Calculated properties

Q: What does HSE12s give for CdHgTe2 (P3m1, trigonal)?
A: The calculated largest eigenvalue gap in the neighborhood of the Fermi level is 0.671 eV and the calculated ε(lowest unoccupied) − ε(highest occupied) is 0.671 eV.

Q: What does HSE06@PBE give for a neutral vacant C site (site 3 of 5) in SnSi4C5 (Cm, monoclinic) (30 atoms per supercell)?
A: The calculated largest eigenvalue gap in the neighborhood of the Fermi level is 1.125 eV and the calculated ε(lowest unoccupied) − ε(highest occupied) is 1.042 eV.

Q: What does HSE06 give for Mo-site Li in copper(II) molybdate-III (P-1, triclinic) (sublattice concentration 1/4) (remark: not the ground state)?
A: The calculated largest eigenvalue gap in the neighborhood of the Fermi level is 1.602 eV, the calculated ε(lowest unoccupied) − ε(highest occupied) is 1.602 eV, the net spin magnetisation per cell is 1 Bohr magnetons and the maximum spin magnetic moment on a single atom is 1.077 Bohr magnetons.

Task: estimate the optB88-vdW result for neutral antisite vanadium on the Ta sublattice in TaVO5 (Pmc21, orthorhombic) (28 atoms per supercell).
Answer: calculated largest eigenvalue gap in the neighborhood of the Fermi level 1.392 eV and calculated ε(lowest unoccupied) − ε(highest occupied) 1.392 eV

Q: What does HSE06 give for a neutral vacant F site (4-fold site) in KGeF3 (P21/m, monoclinic) (30 atoms per supercell)?
A: The calculated largest eigenvalue gap in the neighborhood of the Fermi level is 2.245 eV, the calculated ε(lowest unoccupied) − ε(highest occupied) is 1.661 eV, the net spin magnetisation per cell is 1 Bohr magnetons and the maximum spin magnetic moment on a single atom is 0.119 Bohr magnetons.

Task: estimate the HSE06 result for a neutral vacant Si site (site 2 of 2) in LuSi2NbO8 (I-4, tetragonal) (48 atoms per supercell) (remark: doubtful).
Answer: calculated largest eigenvalue gap in the neighborhood of the Fermi level 2.482 eV

Q: What does HSE06 give for a neutral vacant Po site in FrYPo2 (P63/mmc, hexagonal) (32 atoms per supercell) (remark: doubtful: the moment doesn't fit the electron count, so bands are partly filled on this k-mesh)?
A: The calculated largest eigenvalue gap in the neighborhood of the Fermi level is 0.552 eV, the calculated ε(lowest unoccupied) − ε(highest occupied) is 0.000 eV, the net spin magnetisation per cell is 1.5 Bohr magnetons and the maximum spin magnetic moment on a single atom is 0.137 Bohr magnetons.

Q: What does optB88-vdW give for Li substituting for Na in NaLa2RuO6 (P21/c) (1 in 4) (remark: not the ground state)?
A: The calculated largest eigenvalue gap in the neighborhood of the Fermi level is 0.342 eV and the calculated ε(lowest unoccupied) − ε(highest occupied) is 0.342 eV.

Task: estimate the r2SCAN result for Lu substituting for Hf (site 2 of 3) in Hf3TiS8 (P2) (1 in 6).
Answer: calculated largest eigenvalue gap in the neighborhood of the Fermi level 0.902 eV and calculated ε(lowest unoccupied) − ε(highest occupied) 0.000 eV

Task: estimate the RS-DDH result for neutral antisite Sc on the Bi sublattice (site 2 of 2) in NaScBi2O6 (R3, rhombohedral) (30 atoms per supercell).
Answer: calculated largest eigenvalue gap in the neighborhood of the Fermi level 2.452 eV and calculated ε(lowest unoccupied) − ε(highest occupied) 2.452 eV

Q: What does MN12-SX give for a neutral vacant Te site in Ga4TeSe3 (Pmn21, orthorhombic) (32 atoms per supercell)?
A: The calculated largest eigenvalue gap in the neighborhood of the Fermi level is 0.678 eV and the calculated ε(lowest unoccupied) − ε(highest occupied) is 0.678 eV.

Task: estimate the HSE06 result for Y-site Ru (site 1 of 2) in cubic yttrium(III) oxide (Ia-3, cubic) (sublattice concentration 1/16) (remark: doubtful).
Answer: calculated largest eigenvalue gap in the neighborhood of the Fermi level 2.477 eV
In the lab, undoped Y2O3 (Ia-3) shows a band gap of 5.6 eV (approximate value).

Task: estimate the r2SCAN+rVV10 result for Ga substituting for Cd in CdCr2SnO6 (R3) (1 in 4).
Answer: calculated largest eigenvalue gap in the neighborhood of the Fermi level 1.727 eV and calculated ε(lowest unoccupied) − ε(highest occupied) 0.000 eV

Q: What does DD-r2SCANH give for Zr substituting for La in LaScGeO5 (C2/c) (1 in 4)?
A: The calculated largest eigenvalue gap in the neighborhood of the Fermi level is 3.698 eV, the calculated ε(lowest unoccupied) − ε(highest occupied) is 2.963 eV, the net spin magnetisation per cell is 1 Bohr magnetons and the maximum spin magnetic moment on a single atom is 0.727 Bohr magnetons.

Task: estimate the WC result for KYIn2I6 (R3).
Answer: calculated largest eigenvalue gap in the neighborhood of the Fermi level 2.549 eV and calculated ε(lowest unoccupied) − ε(highest occupied) 2.549 eV

Q: What does r2SCAN give for Zr-site Ga in tetragonal zirconium oxide (sublattice concentration 1/8)?
A: The calculated largest eigenvalue gap in the neighborhood of the Fermi level is 4.456 eV and the calculated ε(lowest unoccupied) − ε(highest occupied) is 0.000 eV.
In the lab, undoped ZrO2 (tetragonal, P42/nmc) shows a band gap of 5.8 eV.

Q: What does rVV10 give for a neutral S vacancy (3-fold site) in RbPS3 (Immm) (40-atom cell)?
A: The calculated largest eigenvalue gap in the neighborhood of the Fermi level is 1.798 eV and the calculated ε(lowest unoccupied) − ε(highest occupied) is 1.798 eV.

Q: What does HSE06 give for a neutral vacant O site (next to 1 Ir and 5 Li) in Li3IrO4 (P-1, triclinic) (32 atoms per supercell)?
A: The calculated largest eigenvalue gap in the neighborhood of the Fermi level is 0.635 eV and the calculated ε(lowest unoccupied) − ε(highest occupied) is 0.000 eV.

Task: estimate the B1WC result for a neutral O vacancy (4-fold site) in CaBi2ZrO6 (R3) (30-atom cell).
Answer: calculated largest eigenvalue gap in the neighborhood of the Fermi level 2.130 eV and calculated ε(lowest unoccupied) − ε(highest occupied) 2.130 eV

Task: estimate the PBEsol result for In3Al3As4Sb2 (P2, monoclinic).
Answer: calculated largest eigenvalue gap in the neighborhood of the Fermi level 0.423 eV and calculated ε(lowest unoccupied) − ε(highest occupied) 0.423 eV

Task: estimate the PBEsol result for a neutral vacant O site in AcScO3 (R-3c, rhombohedral) (40 atoms per supercell).
Answer: calculated largest eigenvalue gap in the neighborhood of the Fermi level 2.525 eV and calculated ε(lowest unoccupied) − ε(highest occupied) 0.957 eV

Task: estimate the r2SCAN0 result for Ga substituting for Sb (next to 6 Se) in Sb2Se2Te (R3m) (1 in 14).
Answer: calculated largest eigenvalue gap in the neighborhood of the Fermi level 1.460 eV and calculated ε(lowest unoccupied) − ε(highest occupied) 1.460 eV

Q: What does HSE06+D3(BJ) give for Se-site As (site 3 of 3) in Ge2SSe3 (Cm, monoclinic) (dopant: As, 8.33%)?
A: The calculated largest eigenvalue gap in the neighborhood of the Fermi level is 1.672 eV, the calculated ε(lowest unoccupied) − ε(highest occupied) is 1.672 eV, the net spin magnetisation per cell is 1 Bohr magnetons and the maximum spin magnetic moment on a single atom is 0.400 Bohr magnetons.

Q: What does GW (G0W0 from r2SCAN) give for a neutral vacant Se site (next to 1 Al, 1 In and 1 Zn) in Zn3InAlSe6 (R3, rhombohedral) (33 atoms per supercell)?
A: The calculated largest eigenvalue gap in the neighborhood of the Fermi level is 2.513 eV and the calculated ε(lowest unoccupied) − ε(highest occupied) is 2.513 eV.